DFT results

Task: estimate the r2SCAN+rVV10 result for orthorhombic WO(PO₄) (Pnma) (remark: the magnetic order is undecided).
Answer: net spin moment 0.1 μB per atom

Q: What does r2SCAN+U give for tetragonal rubidium potassium molybdenum fluoride RbKMo₂F₆ (I4/mmm)?
A: The max. atomic moment is 2.26 μ_B, the saturation magnetisation μ_0M_s is 0.00 T and the energy by which FM order is favored over the best competing order is -61 meV per magnetic atom.